{"formula": "glassy SiAlGeOx (Si:Al:Ge = 75:17:8)", "xc": "r2SCAN+rVV10", "remark": "a learned potential made the glass", "volumetric mass density [g/cm^3]": 2.401, "modulus of elasticity [GPa]": 66.575, "mean cation coordination number": 4.010, "average bond length [Å]": 1.651, "formation energy per atom [eV atom⁻¹]": -2.873}
{"formula": "glassy Si-B-O-N (cation ratio Si:B = 91:9, N/(N+O) = 0.9)", "xc": "r2SCAN meta-GGA", "remark": "a learned potential made the glass", "static dielectric constant ε_0": 8.042}
{"formula": "glassy Ag–Si–Sb–Te (5 at.% Ag, 23 at.% Si, 21 at.% Sb and 51 at.% Te)", "xc": "r2SCAN+rVV10", "remark": "a learned potential made the glass; this method failed its lab check; its conductivities tend to be low", "κ_AF(600 K) [W/m·K]": 0.128}
{"formula": "glassy Si-Ca-O-N (cation ratio Si:Ca = 63:37, N/(N+O) = 0.4)", "xc": "r2SCAN+rVV10", "remark": "a learned potential made the glass", "volumetric mass density [g/cm^3]": 2.841, "modulus of elasticity [GPa]": 102.487, "mean cation coordination number": 4.721, "average bond length [Å]": 2.034, "formation energy per atom [eV atom⁻¹]": -2.368}
{"formula": "amorphous Si83Ca17 oxide", "xc": "r2SCAN+rVV10", "remark": "a learned potential made the glass", "volumetric mass density [g/cm^3]": 2.408, "modulus of elasticity [GPa]": 63.681, "mean cation coordination number": 4.271, "average bond length [Å]": 1.790, "formation energy per atom [eV atom⁻¹]": -3.032}
{"formula": "glassy LaO (atomic ratio La:O = 40:60)", "case": "Ni substitutional on La (NiLa), mean over sites", "xc": "HSE06 hybrid DFT", "remark": "this method missed its lab check; a learned potential made the glass; often inside a band", "vertical transition level (-1 → -2) relative to the valence band maximum [eV]": 4.79, "energy separation from the vertical -1 → -2 level up to the conduction band edge [eV]": -0.03}
{"formula": "glassy Al-Si-O-N (cation ratio Al:Si = 50:50, N/(N+O) = 0.2)", "xc": "r2SCAN meta-GGA", "remark": "a learned potential made the glass", "formation energy per atom [eV atom⁻¹]": -2.580}
{"formula": "glassy BaAlHfOx (Ba:Al:Hf = 40:35:25)", "xc": "r2SCAN with HSE06's shift", "remark": "a learned potential made the glass", "calculated Tauc gap [eV]": 5.376, "index of refraction (n) for 633 nm light": 1.803}